Computed values

r2SCAN run on zircon-type ZrSiO4, Mg_i (remark: this charge state isn't settled) finished: Bader charge of the Mg atom (defect charge -1) = 1.73 e